DFT results

We ran GFN1-xTB (tight binding) on ordered Ga0.5Al0.5P (space group P-4m2) and found that its shear modulus (Hill average) is 37.47 GPa, its Young's modulus (Hill average) is 95.23 GPa, its elastic constant C11 is 126.4 GPa, its elastic constant C12 is 30.00 GPa, its elastic constant C13 is 51.74 GPa and its elastic constant C33 is 103.5 GPa. When a Bi atom occupying a Mg lattice site (4-fold site) in Mg2O8Ti3 (space group P6_3mc) (1/4 substitution) is calculated with GGA-PBEsol, the lattice constant a is 5.972 Å, the lattice constant c is 9.710 Å, the mean distance from the doped site to its 4 nearest neighbours is 2.160 Å and the change in volume per atom is 5.920 %. We ran HSE06@PBE on a neutral S vacancy in ordered GeS0.5Te0.5 (space group Pm) (biaxially strained by +0.8% in the (001) plane (ordered-cell indices), supercell of 32 atoms) and found that its calculated widest gap near the Fermi level is 0.670 eV and its calculated gap between filled and empty levels is 0.670 eV. When Al5InP6 (space group Cm) is calculated with r²SCAN (remark: doubtful), the mean electron mass is 0.33 electron masses. When a sheet of CdZnCl2Br2 (space group Cm) (2 layers) is calculated with PBE+rVV10L, the electron affinity is 3.9 eV. We ran LDA on HfS5SeZr (space group Pm) and found that its mean electron mass is 0.29 electron masses. We ran SCAN on Al2CoNi4Si3 (space group Amm2) (remark: doubtful: it includes the strain energy of another functional's geometry) and found that its energy of formation is -0.5 eV per atom. When H substituting for O in α-quartz SiO2 (space group P3121) (1 in 18) is calculated with GGA-PBEsol, the net spin moment of the cell is 1 μB. We ran GGA-PBE on Al2Ga (space group I4/mmm) and found that its density of states within about 0.2 eV of the Fermi level is 0.418 states/eV per atom. When Cu2HfIn2O8Sn (space group Imm2) is calculated with GGA-PBEsol, the volume is 13 Å³ per atom. When WMoO6 (space group Pm) is calculated with optB86b-vdW (remark: doubtful), the hole mass (harmonic mean over directions) is 1.771 m_e. We ran LDA on a neutral Zr vacancy in ZrTiN (space group Pmn21) (24-atom cell, from the pure elements) and found that its defect formation energy is 3.9 eV. We ran GGA-PBEsol on a neutral Al vacancy in Al2Ga3InP6 (space group P-4m2) (24-atom cell, chemical potentials of the pure elements) and found that its defect formation energy is 4.8 eV. We ran GGA-PBE on a (110)-oriented surface of L21 Au2InLu (film 9.8 angstroms in thickness) and found that its density of states within about 0.2 eV of the Fermi level is 0.536 states/eV per atom. When a neutral Hf vacancy (site 1 of 2) in GeHf2O8Si (space group I-4) (24-site supercell) is calculated with GGA-PBEsol, the net spin moment of the cell is 4 μB and the largest spin moment on one atom is 0.619 μB. We ran GGA-PBEsol on a (11-20)-oriented surface of BeP2Si (space group R3m) (film 9.0 angstroms in thickness) (remark: doubtful) and found that its work function is 5.3 eV. We ran GGA-PBEsol on a (010)-oriented surface of Co2FeMn (space group Imm2) (film 6.0 angstroms in thickness) and found that its spin polarisation near the Fermi level is -37.34 % and its largest spin moment on one atom is 3.182 μB. When a nanosheet of Bi3S2SbSe3Te (space group Cm) (1 ML) is calculated with HSE06@PBE, the calculated band gap is 1.3 eV. When Cd3ZnTe3S (space group R3m) is calculated with GGA-PBEsol, the volume is 30 Å³ per atom. When a neutral Se vacancy in SnSSe (space group P63mc) (under +1.6% of biaxial strain in the (0001) plane (on the ordered crystal's own axes), 24-atom cell) is calculated with PBE+D3(BJ), the mean outward shift of the defect site's first shell of neighbours is 0.016 Å and the largest shift of a host atom is 0.638 Å. We ran GGA-PBE on a neutral W vacancy in B2TaW (space group R-3m) (28-site supercell) and found that its mean outward shift of the defect site's first shell of neighbours is -0.051 Å and its largest shift of a host atom is 0.057 Å. When MgZnSn2O6 (space group R3) is calculated with LDA (remark: doubtful), the hole mass (harmonic mean over directions) is 1.922 m_e. When Nb5Ge3 (space group Fmmm) is calculated with LDA, the lattice constant a is 9.331 Å, the lattice constant b is 9.331 Å and the lattice constant c is 11.85 Å. When a (001)-oriented slab of As2Pd (~9 Å thick, outermost As replaced by Sb) is calculated with GGA-PBEsol, the mean distance to the nearest neighbour is 2.472 Å, the height between the outermost atoms is 7.818 Å and the distance from a replaced site to the nearest atom of the rest of the film is 2.607 Å.